compound & symmetry & system & theory & remark & result \\
\hline
MgZn$_2$Se$_2$Te(010) & Cm & thickness t = 6.2 Å & DFT (LDA) & doubtful: it includes the strain energy of another functional's geometry & specific surface energy 0.5 J/m^2 \\
Ga2Al4As3Sb3 & P3m1 & - & hybrid DFT (HSE06) & - & calculated maximum bandgap in the neighbourhood of the Fermi energy 0.607 eV; calculated energy of the lowest unoccupied state relative to the highest occupied state 0.607 eV \\
Mg$_2$Ti$_3$AlS$_8$ & R$\bar{3}$m & neutral antisite Mg on the Ti sublattice, relative to the pure elements, supercell of 28 atoms & DFT (PBEsol) & - & formation enthalpy 0.3 eV \\
NbWSe3Te & P3m1 & neutral Te vacancy (site 2 of 2), 48-atom cell & rev-vdW-DF2 & doubtful: the cells may differ in a second way, such as a distortion that only some of them made, so their differences needn't come from the stated change & average DOS within approximately ±0.4 eV of the Fermi level 0.441 states/eV per atom \\